DFT results

r²SCAN-D4/SMD//B3LYP-D4 with 12 explicit outer waters run on [Cu(C₂H₈N₂)(H₂O)₃]²⁺ = [Cu(C₂H₈N₂)(OH)(H₂O)]⁺ + H₂O + H⁺ (aqueous), ligand, in any protonation state: ethylenediamine (remark: the same calculation in ωB97M-V/SMD missed its lab check; the method's mean absolute error on like measurements is 2.6 log units) finished: acid dissociation constant (pKa) at 25 °C = 4.2